* one Mo atom adsorbed on the Pt(111) slab with an applied equibiaxial tensile strain of 1.5%: GGA-PBEsol nearest-neighbor Pt distance at the lowest-energy site 2.32 angstrom, perpendicular height over the clean surface's highest atom, in the most favorable site 1.46 angstrom, Bader charge q in the most favorable site 0.98 e, Hirshfeld spin moment (absolute value) of the adsorbed atom at its global-minimum adsorption site 0.00 μ_B, E(hcp) − E(fcc) 0.114 eV